1. O(2×2)/Ru(0001) surface with hcp-site O at 1/4 ML coverage, surface Ru atom (bonded to 9 Ru, and to Cl of the adsorbate; 1.2 Å below the adsorbate-free surface's top heavy atom; one of 3 alike) beside the adsorbed product of the step Si2Cl6 → SiCl3* + SiCl3* (SiCl3 = trichlorosilyl), coverage 0.99 × 10¹⁴ cm⁻²: r²SCAN+rVV10 (remark: the product may have lower forms) lower end of the Ru–Ru bond-length range 2.58 Å, longest Ru-Ru bond distance 2.74 Å, Ru(surface)-Cl(adsorbate) bond distance 2.57 Å